Simulation summary

Within mBEEF, the (11-20) surface of Mg2Cd3S4Te (R3m) (8.3 Å film) is found to have an ionization energy of 6.17 eV.

Nb2W4Mo3 (P-3m1, no. 164) was studied in SOGGA, where its density of states within about 0.4 eV of the Fermi level equals 0.477 states/eV per atom.

Nb substituting for Si in Ni3Si (Pm-3m) (1 in 8) was studied in r2SCAN (remark: doubtful: it includes the strain energy of another functional's geometry), where its substitution energy equals 0.97 eV.

Within r2SCAN+SOC, hafnium replacing tantalum (next to 12 Co, 1 Ta and 3 W) in Ta3WCo8 (P3m1, no. 156) (substituted fraction x = 1/9) is found to have a density of states within about 0.4 eV of the Fermi level of 1.358 states/eV per atom.